DFT results

- cubic NbFeCoSi (space group F-43m): MACE-MPA-0 (machine-learned potential) (remark: without LO-TO splitting) highest optical phonon frequency at Γ 303 cm⁻¹
- trigonal Hg2Zn4Se5Te (space group P3m1): DFT (PBEsol) formation energy from the elements -0.43 eV/atom
- rhombohedral GeSiC2 (space group R3m), substitutional In on the Si site, 1 in 7: SCAN (remark: doubtful: it includes the strain energy of another functional's geometry) substitution energy 2.00 eV
- rock-salt InAs (space group Fm-3m), (001) surface, 8.6 Å film: DFT (PBE) average DOS within approximately ±0.2 eV of the Fermi level 0.642 states/eV per atom